Computed values

ordered Zr0.125Ti0.875N (space group P2/m) by MACE-MPA-0 (machine-learned potential) → lowest optical phonon at the zone centre (negative if imaginary) 130.6 cm⁻¹
potassium gallium niobium oxide K8GaNbO8 (space group C2/m) by SevenNet-l3i5 (machine-learned potential) → lowest optical phonon at the zone centre (negative if imaginary) -180.0 cm⁻¹
trigonal Te, (10-10) in-plane biaxial strain of -1.5% by PBE+D3(BJ) → lowest optical phonon at the zone centre (negative if imaginary) 80.67 cm⁻¹
GaInSeTe (space group P4mm) by MACE-MPA-0 (machine-learned potential) → lowest optical phonon at the zone centre (negative if imaginary) -28.62 cm⁻¹
zirconium tantalum silicide ZrTa3Si4 (space group Pmm2) by PET-OMAD-S (machine-learned potential) → lowest optical phonon at the zone centre (negative if imaginary) 22.49 cm⁻¹
GeSi7 (space group Cmm2), at 1.5 GPa by GFN1-xTB (tight binding) → lowest optical phonon at the zone centre (negative if imaginary) 84.56 cm⁻¹
scandium lutetium aluminum oxide ScLuAl2O6 (space group P-3m1) by DFT-PBEsol → lowest optical phonon at the zone centre (negative if imaginary) 102.9 cm⁻¹
GeGa2Te4 (space group R-3m) by DFT (LDA) → lowest optical phonon at the zone centre (negative if imaginary) -38.74 cm⁻¹
ordered Cd0.5Zn0.5O (space group P3m1) by PBE+D4 → lowest optical phonon at the zone centre (negative if imaginary) 62.82 cm⁻¹
Hg6SSe5 (space group P3m1) by PET-MAD-S 1.6 (machine-learned potential) → lowest optical phonon at the zone centre (negative if imaginary) 16.79 cm⁻¹
FeCo2Ni (space group P-6m2) by SevenNet-l3i5 (machine-learned potential) → lowest optical phonon at the zone centre (negative if imaginary) 116.6 cm⁻¹
Ba2SnTaO6 (space group P4/mmm) by MACE-MPA-0 (machine-learned potential) → lowest optical phonon at the zone centre (negative if imaginary) -57.63 cm⁻¹
Sb2STe2 (space group P3m1) by PET-MAD-S 1.6+D3(BJ) (machine-learned potential) → lowest optical phonon at the zone centre (negative if imaginary) 14.19 cm⁻¹
tetragonal TiPbO3, -1.5% [110] uniaxial strain by DFT-PBE → lowest optical phonon at the zone centre (negative if imaginary) 92.63 cm⁻¹, mean electronic relative permittivity 6.124, long-wavelength refractive index (mean over directions) 2.475 [experiment: unstrained TiPbO3 (P4mm): electronic permittivity 6.25; unstrained TiPbO3 (tetragonal, P4mm): refractive index 2.75 (at 589 nm)]
W4Ti (space group R-3m) by PET-OMat-S (machine-learned potential) → lowest optical phonon at the zone centre (negative if imaginary) 152.4 cm⁻¹
MoO3 (space group Pm-3m) by BLYP+U → lowest optical phonon at the zone centre (negative if imaginary) -389.9 cm⁻¹
InSn (space group P63/mmc), -1% biaxial strain in the (11-20) plane by MACE-MPA-0 (machine-learned potential) → lowest optical phonon at the zone centre (negative if imaginary) 63.27 cm⁻¹
LiAg7 intermetallic (space group Fm-3m) by PET-OMAD-S (machine-learned potential) → lowest optical phonon at the zone centre (negative if imaginary) 71.08 cm⁻¹
Zn4Se3Te (space group Cm) by SevenNet-0 (machine-learned potential) → lowest optical phonon at the zone centre (negative if imaginary) 48.31 cm⁻¹
HgCdSTe (space group P3m1) by SevenNet-0+D3(BJ) (machine-learned potential) → lowest optical phonon at the zone centre (negative if imaginary) 22.39 cm⁻¹
Ga3Al (space group P4/mmm) by DFT-PBEsol → lowest optical phonon at the zone centre (negative if imaginary) 46.80 cm⁻¹
Bi2O2Se (space group I4/mmm), -1.5% [001] uniaxial strain by PBE+D3(BJ) → lowest optical phonon at the zone centre (negative if imaginary) 44.64 cm⁻¹
silver scandium oxide AgScO2 (space group R-3m), constrained to the AgInO2 lattice by SevenNet-0 (machine-learned potential) → lowest optical phonon at the zone centre (negative if imaginary) 95.68 cm⁻¹
PbCd2SeTe2 (space group Cm) by DFT-PBEsol → lowest optical phonon at the zone centre (negative if imaginary) 12.87 cm⁻¹
YIn2GaP4 (space group Pmm2) by MACE-MPA-0 (machine-learned potential) → lowest optical phonon at the zone centre (negative if imaginary) -110.3 cm⁻¹
LaGe2TaO6 (space group C2/m) by MACE-MPA-0 (machine-learned potential) → lowest optical phonon at the zone centre (negative if imaginary) -80.40 cm⁻¹
tetragonal rutile SnO2, +3.6% shear deformation between [100] and [001] by AM05 → lowest optical phonon at the zone centre (negative if imaginary) 46.29 cm⁻¹
yttrium gallium aluminum oxide YGaAl2O6 (space group Pm) by SevenNet-0 (machine-learned potential) → lowest optical phonon at the zone centre (negative if imaginary) -112.2 cm⁻¹
yttrium protactinium oxide YPaO4 (space group I4_1/amd), +4.5% biaxial (001) strain at constant perpendicular cell length by DFT-PBEsol → lowest optical phonon at the zone centre (negative if imaginary) 80.45 cm⁻¹, mean electronic relative permittivity 5.548, long-wavelength refractive index (mean over directions) 2.356, birefringence (extraordinary less ordinary index) 0.016
manganese nitride Mn4N (space group P-43m) by MACE-MPA-0 (machine-learned potential) → lowest optical phonon at the zone centre (negative if imaginary) 63.35 cm⁻¹
SnSe, sheet by DFT-PBEsol → lowest optical phonon at the zone centre (negative if imaginary) 28.35 cm⁻¹
WO3 (space group Pm-3m) by DFT-PBE → lowest optical phonon at the zone centre (negative if imaginary) -272.1 cm⁻¹